{"formula": "initially clean monoclinic HfO2(-111) with 10.7 O atoms per nm² replaced by S", "case": "reaction O(surface) + H2S(g) → S(surface) + H2O(g), 1.31 nm² surface cell", "xc": "(RPA+rSE)@PBEsol//r2SCAN+rVV10", "remark": "not checked against measurements; a rebuilt layer, which a real surface needn't reach; rSE may overbind here", "mean reaction energy (from zero up to this coverage) [eV]": 0.67}